{"compound": "a-SiO2 (4.1 Si-CH3/nm²)", "system": "C atom (in a molecule with no bond to the surface; bonded to H, 2 C and Hf; one of 8 alike) of intact adsorbed Hf(MeCp)2Me(OMe), coverage 0.69 per nm²", "method": "r²SCAN+rVV10", "remark": "one small patch, and a learned potential made the glass", "d_C-H [Å]": 1.08, "C–C bond length [Å]": 1.42, "d_C-Hf [Å]": 2.49, "height above the topmost non-hydrogen atom of the adsorbate-free surface [Å]": 0.5}